Calculated properties

A Fe substitutional on Si in 4H-SiC (P63mc) (4H, Si(h) site, q = +1, S = 1/2, n_def = 1×10²⁰ cm⁻³, no phonon-carrier scattering) was studied in HSE06 (partly with r2SCAN force constants) + T-matrix and Boltzmann transport (remark: the same calculation in r2SCAN missed its lab check on dopants that give free carriers; the defect's scattering is probably a little low; leaves out scattering by the defect's spin or reorientation; from a small supercell, whose images affect the defect strongly), where its average defect scattering rate of 2 THz phonons from the force-constant difference alone equals 0.13 ns⁻¹, its average defect scattering rate of 3 THz phonons from the force-constant difference alone equals 0.67 ns⁻¹, its average defect scattering rate of 4 THz phonons from the force-constant difference alone equals 2.2 ns⁻¹, its average defect scattering rate of 6 THz phonons from the force-constant difference alone equals 13 ns⁻¹, its average defect scattering rate of 8 THz phonons from the force-constant difference alone equals 85 ns⁻¹ and its average defect scattering rate of 12 THz phonons from the force-constant difference alone equals 68 ns⁻¹.